Computed values

| compound | symmetry | case | method | energy relative to the unstrained cell [meV/atom] | mean in-plane stress, positive in tension [GPa] |
|---|---|---|---|---|---|
| rock-salt YN | Fm-3m | +0.8% biaxial strain in the (001) plane | r²SCAN | 1.990 | 2.884 |
| La<sub>2</sub>LuAlO<sub>6</sub> | R-3 | under biaxial strain of -0.75% in the (0001) plane | PET-OMat-S (machine-learned potential) | 1.438 | -2.402 |
| magnesium germanium nitride | R3m | (0001) biaxial strain, ε<sub>∥</sub> = +2%, ε<sub>⊥</sub> = 0 | GGA-PBE | 9.417 | 5.898 |
| Sn<sub>2</sub>GeSi | Pmm2 | under biaxial strain of +1.5% in the (100) plane | GFN1-xTB (tight binding) | 3.791 | 1.340 |